LAK run on MnPd3Ag4 (Immm), spins ferromagnetic (remark: doubtful: it includes the strain energy of another functional's geometry) finished: formation energy = -0.13 eV/atom
DFT (LDA) run on Ni4IrCu2 (C2/m) (remark: doubtful: it includes the strain energy of another functional's geometry) finished: formation energy = 0.03 eV/atom
HSE06+D3(BJ) run on hexagonal Ti₃Se₄Te₂ (P6̄m2, no. 187) (remark: doubtful: it includes the strain energy of another functional's geometry) finished: formation energy = -0.96 eV/atom
DFT-PBEsol run on rhombohedral CsSrCaO₆Br (R3, no. 146) (remark: doubtful: two programs disagree under PBEsol) finished: formation energy = -1.39 eV/atom
r²SCAN-L run on rhombohedral SnGeIn₄Se₈ (R3m, no. 160) finished: formation energy = -0.48 eV/atom
PET-MAD-S 1.6 (machine-learned potential) run on orthorhombic TaMo₆ (Fmmm, no. 69) finished: formation energy = -0.03 eV/atom
SevenNet-l3i5 (machine-learned potential) run on monoclinic Ni₄Sn₃Sb (C2/c, no. 15) finished: formation energy = -0.26 eV/atom
PET-OMAD-S (machine-learned potential) run on orthorhombic MgCdZnHgSe₄ (Pmm2, no. 25) finished: formation energy = -0.65 eV/atom